Simulation summary

At the DFT (r2SCAN) level, ZnAlCrO4 (P4122) shows a calculated E_g^dir of 3.51 eV.
At the DFT (r2SCAN) level, the (001) Zr3NiSi3 surface (C2/m) (no spin) shows a specific surface energy of 1.81 J m⁻².
According to DFT (r2SCAN), CuAl2Cr3S8 (R3m) has a ΔE_f of -1.10 eV per atom.
At the DFT (r2SCAN) level, K3PO4 (Pnma) shows a mean surface energy of the equilibrium morphology of 0.36 J m⁻², a percentage of total facet area from the dominant form in the equilibrium morphology of 53 %, an equilibrium morphology flatness of 1, an elongation of the crystal's equilibrium form of 1.18, an equilibrium morphology sphericity of 0.86 and a formation energy E_f of 5 nm NPs of -2.340 eV per atom.